DFT results

HSE06 gives intermetallic RuCo2Pt5Ni2 in P2/m, #10 (remark: doubtful) a V/N of 14.1 Å³/atom.